Compound & Case & Theory & Remark & Result \\
\hline
breakup of free C2H5F⁺ into the CH3⁺ fragment ion and its neutral partner CH2F & parent molecule: fluoroethane & ωB97M-V//ωB97X-D3(BJ) & not checked against measurements & dissociation energy at 0 K 2.35 eV \\
single Pd adatom at an A-type step on Pd(111) & - & transition-state theory on RPBE with PBEsol's prefactor & the same calculation in r2SCAN+rVV10 missed its lab check on barriers; the slab's magnetism may be an artefact; only a scale, as the barrier is under 3 kT & rate per path of hopping on the terrace (250 °C) 1.8e+11 s⁻¹; rate per path of hopping on the terrace (400 °C) 3e+11 s⁻¹ \\